DFT results

At the HSE06 + SOC level, orthorhombic ZnInF3 in Cmcm shows an intrinsic Seebeck coefficient at 600 K with DOS scattering of -51 μV/K and an intrinsic Seebeck coefficient at 900 K with DOS scattering of -58 μV/K.
At the HSE06 + SOC level, orthorhombic Sr2SnSe3 in Immm shows an intrinsic Seebeck coefficient at 900 K with DOS scattering of -709 μV/K.